We ran MS0 on orthorhombic Ti3Co2RuSi3 (space group Amm2, orthorhombic) and found that its reflectance at 589 nm is 57.20 %, its refractive index at 589 nm is 3.943, its extinction coefficient at 589 nm is 3.524, its refractive index at 193 nm is 1.949 and its extinction coefficient at 193 nm is 1.869. We ran OFR2 on orthorhombic AuPdNiGa (space group Pmmm, orthorhombic) and found that its reflectance at 589 nm is 63.69 %, its refractive index at 589 nm is 2.934, its extinction coefficient at 589 nm is 4.104, its refractive index at 193 nm is 1.516 and its extinction coefficient at 193 nm is 1.849. We ran DFT-r2SCAN on tetragonal NbRh2Zn (space group I4/mmm, tetragonal) (+5.4% shear strain between [001] and [110]) and found that its reflectance at 589 nm is 55.16 %, its refractive index at 589 nm is 4.697, its extinction coefficient at 589 nm is 3.074 and its refractive index at 193 nm is 1.143. We ran MS1 on orthorhombic AgSn (space group Cmmm, orthorhombic) and found that its reflectance at 589 nm is 79.28 %, its refractive index at 589 nm is 1.398, its refractive index at 193 nm is 0.698 and its extinction coefficient at 193 nm is 1.686. We ran MVS on hexagonal Hf6PtAl2 (space group P-62m, hexagonal) (+0.8% uniaxial strain along [1-100]) and found that its reflectance at 589 nm is 48.07 %, its refractive index at 589 nm is 3.568, its extinction coefficient at 589 nm is 2.572, its refractive index at 193 nm is 1.653 and its extinction coefficient at 193 nm is 1.940. We ran DFT-PBEsol on Al2B6N5P3 (space group P3m1) (+1% uniaxial strain along [1-100]) and found that its reflectance at 589 nm is 23.63 %, its refractive index at 589 nm is 2.891, its extinction coefficient at 589 nm is 0.042, its refractive index at 193 nm is 3.059 and its extinction coefficient at 193 nm is 1.538. We ran AM05 on orthorhombic CuAg (space group Pmma, orthorhombic) and found that its reflectance at 589 nm is 68.92 %, its refractive index at 589 nm is 1.235, its extinction coefficient at 589 nm is 3.301, its refractive index at 193 nm is 1.079 and its extinction coefficient at 193 nm is 1.301. We ran DFT-r2SCAN on tetragonal Ta4FeP (space group P4/mcc, tetragonal) (+1.2% biaxial strain in the (001) plane) and found that its reflectance at 589 nm is 54.48 %, its refractive index at 589 nm is 4.450, its extinction coefficient at 589 nm is 3.066, its refractive index at 193 nm is 2.004 and its extinction coefficient at 193 nm is 2.534. We ran DFT-r2SCAN on Pt5Al6 (space group Immm) and found that its reflectance at 589 nm is 55.24 %, its refractive index at 589 nm is 2.283, its extinction coefficient at 589 nm is 3.103 and its extinction coefficient at 193 nm is 1.663. When hexagonal BaRhO3 (space group P6_3/mmc, hexagonal) is calculated with DFT-PBEsol, the reflectance at 589 nm is 20.65 %, the refractive index at 589 nm is 2.653, the extinction coefficient at 589 nm is 0.173 and the refractive index at 193 nm is 1.673. When tetragonal Pb2FeTaO6 (space group P4/mmm, tetragonal) (-1.2% biaxial strain in the (110) plane) is calculated with DFT-PBEsol (remark: not the ground state; doubtful), the reflectance at 589 nm is 22.57 %, the refractive index at 589 nm is 2.740, the extinction coefficient at 589 nm is 0.410, the refractive index at 193 nm is 2.054 and the extinction coefficient at 193 nm is 1.961.